Computed values

At the r2SCAN+rVV10 level, Hf(NEtMe)4 adsorbed on a free monolayer of MoS2, with one top S in 16 missing (coverage 0.72 per nm², intact) (remark: the gap nearly closes, so it's sensitive to the cell and method) shows a net atoms-in-molecules (Bader) charge on the adsorbate of 0.09 e and an adsorbate-induced shift of the vacuum level of -0.37 eV.

According to rev-vdW-DF2, the surface species SiH₂N(C(CH₃)(NCH₃))(CH₃) on mixed-terminated (Co/Si) CoSi(100) has a net QTAIM charge on the adsorbate of -0.19 e, a work-function difference between the surface with and without the adsorbate, one adsorbate per 1.17 nm² of -1.15 eV and a largest harmonic frequency of the adsorbed species of 3048 cm⁻¹.